Calculated properties

When Sr₇NbSi₂N₉ in #11 is calculated with G₀W₀@r2SCAN, the offset of the lowest direct bandgap above the fundamental bandgap in one-shot GW before excitonic corrections is 0.00 eV. We ran r2SCAN+U on Tb₂MgCoO₆ in #14 and found that its calculated density is 7.68 g/cc and its signed distance to the hull of all other phases (positive above) is 3 meV per atom. When Li₂MnSe₂ in #51 is calculated with r2SCAN+rVV10, the magnetic moment is 0.00 μB/atom. When Li₇GaSi₂ in #160 is calculated with r²SCAN, the volume per atom is 14.7 Å^3/atom. When CsCrO₂ in #82 is calculated with r²SCAN, the ΔE_f is -1.89 eV atom⁻¹. We ran r2SCAN+rVV10 on GaSCl in #29 and found that its calculated band gap E_g is 3.77 eV. We ran r2SCAN+rVV10 on ZrVF₆ in #148 and found that its calculated density is 3.77 g/cc, its signed distance to the hull of all other phases (positive above) is 25 meV per atom and its atomization energy per atom is 5.70 eV atom⁻¹. When Cs₂LiYSb₂ in #72 is calculated with r²SCAN, the calculated density is 4.17 g/cc and the atomization energy per atom is 2.92 eV atom⁻¹.